Computed values

crystal; space group; system; theory; remark; result
3C-SiC; F-43m, no. 216; Pd_i; HSE06; "a lower state may be missing; less sure for a partly filled d or f shell; this method missed its lab check"; "ε(2+/+) − E_v 0.32 eV; E_c − ε(2+/+) 1.91 eV; ε(+/0) − E_v 0.88 eV; E_c − ε(+/0) 1.34 eV"
monoclinic HfO2; P21/c; Te on O's site, on the O site with 3 Hf neighbours at a mean 2.08 Å, net spin 1 μB at charge +3 and 0 μB at charge +2, in a metastable form at charge +3; HSE06; "it has rearranged away from the named sites; one charge is never the lowest (negative U)"; "ε(3+/2+) − E_v 1.85 eV; E_c − ε(3+/2+) 3.87 eV"